{"compound": "Zn2HfGeO6", "space_group": "R3", "method": "MACE-MPA-0+D3(BJ) (machine-learned potential)", "bulk modulus [GPa]": 188}
{"compound": "C3NbTaTi", "space_group": "P3m1, no. 156", "method": "PET-MAD-S 1.6 (machine-learned potential)", "bulk modulus [GPa]": 237}
{"compound": "MoReS4", "space_group": "Pm", "method": "PBE+D3(BJ)", "bulk modulus [GPa]": 56}
{"compound": "zinc-blende AsGa", "method": "PBEsol", "bulk modulus [GPa]": 69, "experiment": "bulk modulus 75 GPa (cubic)"}
{"compound": "Al2CoCu", "space_group": "P4/mmm, no. 123", "method": "PET-OMat-S (machine-learned potential)", "bulk modulus [GPa]": 140}
{"compound": "Ag3Al12Au", "space_group": "Im-3m, no. 229", "method": "MACE-MPA-0 (machine-learned potential)", "bulk modulus [GPa]": 81}
{"compound": "BeCdSn2P4", "space_group": "I-4", "method": "r2SCAN+D3(BJ)", "bulk modulus [GPa]": 74}
{"compound": "RbNaLi2O2", "space_group": "Pmn21", "method": "PBEsol", "bulk modulus [GPa]": 26}
{"compound": "In2PSb", "space_group": "P3m1", "method": "PBE", "bulk modulus [GPa]": 45}
{"compound": "In5AlSb6", "space_group": "Cm", "method": "PBE", "bulk modulus [GPa]": 38}
{"compound": "MoSi8TiW2", "space_group": "P-1, no. 2", "method": "MACE-MPA-0 (machine-learned potential)", "bulk modulus [GPa]": 239}
{"compound": "GeO8SiSn2", "space_group": "Pmmm, no. 47", "method": "rigid-ion Morse (force field)", "bulk modulus [GPa]": 254}